Computed values

r2SCAN molecular dynamics predicts that one impact of a neutral 25 eV Kr atom on F/Si(100)-(2×1) (two F per dimer, one on each atom) (impinging normally, impact parameters 1.31 Å (Si, 2.5 Å below the top) and 0.63 Å (Si, 3.9 Å below the top), slab 0 K, depth below the host's uppermost atom, negative if above) (remark: one trajectory, not a mean) has a depth of the projectile (at 54.2 fs) of -0.28 Å, a depth of the projectile (at 63.8 fs) of 0.36 Å, a depth of the projectile (at 76.8 fs) of 1.13 Å, a depth of the projectile (at 105.2 fs) of 2.21 Å, a depth of the projectile (at 258.2 fs) of 3.92 Å and a depth of the projectile (at 468.2 fs) of 2.57 Å.
r2SCAN molecular dynamics predicts that one impact of a neutral 50 eV Ar atom on α-quartz SiO$_{2}$(0001) with 9.7 geminal silanols per nm² plus 2.8 HCl per nm² (incident along the normal, on a line that passes 1.88 Å from Cl 2.1 Å above the top and 0.48 Å from H 0.6 Å above the top, slab at 0 K, at the moment of the greatest force on the projectile) (remark: the slab is thin for this impact; one trajectory, not a mean) has a depth of the projectile (below the host's highest atom, negative above it) of -1.09 Å.